Calculated properties

Q: What does DFT-PBE give for FePd (R-3m)?
A: The lattice constant a is 2.715 angstrom and the lattice parameter c is 13.06 angstrom.

Q: What does vdW-DF2 give for NiSi2(111) surface (Fm-3m) (12.4-Å-thick slab) (remark: doubtful: it includes the strain energy of another functional's geometry)?
A: The surface energy per unit area is 0.68 J/m².

Q: What does DFT-PBE give for a sheet of Sn2GeSb6Se6Te6?
A: The calculated electronic band gap is 0.38 eV.

Task: estimate the DFT-PBEsol result for a neutral F vacancy (site 3 of 4) in Mn3NiF8 (P2/m) (24-atom cell).
Answer: cell spin magnetic moment 7 μB and largest local spin magnetic moment μ_spin 4.409 μB

Task: estimate the PET-OMat-S (machine-learned potential) result for Si5C3 (P-43m).
Answer: formation energy per atom 0.14 eV per atom

Q: What does SevenNet-l3i5 (machine-learned potential) give for Zr2S3O (Pmc21)?
A: The formation energy per atom is -1.85 eV per atom.

Task: estimate the DFT-r2SCAN result for Ca2Mg3Si (R-3m).
Answer: D(E) averaged from about 0.4 eV below to about 0.4 eV above E_F 0.573 states/eV per atom

Q: What does DFT-PBEsol give for a thin (100)-oriented layer of HfSi (roughly 10 Å in thickness, outermost Hf sites occupied by Ti)?
A: The workfunction is 3.18 eV.

Task: estimate the MACE-MPA-0 (machine-learned potential) result for Mo3WPt6Au6 (I4mm).
Answer: formation energy per atom 0.22 eV per atom

Q: What does DFT-PBEsol give for InAlAsP(11-20) surface (P3m1) (6.2-Å-thick slab)?
A: The CBM depth below vacuum is 4.28 eV.

Q: What does MACE-MPA-0 (machine-learned potential) give for La2Ni2Ga3Al (Cmmm)?
A: The volume per atom is 20.0 Å³/atom.

Task: estimate the DFT-PBE result for the (100) surface of Cd3SSeTe (Imm2) (8.9 Å film).
Answer: calculated electronic band gap 1.16 eV

Task: estimate the DFT-PBE result for CdHg2S3(11-20) surface (P3m1) (8.3-Å-thick slab).
Answer: calculated electronic band gap 1.04 eV

Task: estimate the DFT-PBEsol result for a neutral Al-on-Sc antisite in Sc3AlN4 (P-43m) (32-atom cell, from the pure elements).
Answer: formation energy 0.73 eV

Q: What does PET-MAD-S 1.6 (machine-learned potential) give for TiPdAlAs (Pmn21)?
A: The formation energy per atom is -0.51 eV per atom.

Task: estimate the DFT-PBE result for neutral Va_N in Ti2CN (P4/mmm) (calculated in a cell of 32 atoms).
Answer: D(E) averaged from about 0.4 eV below to about 0.4 eV above E_F 0.305 states/eV per atom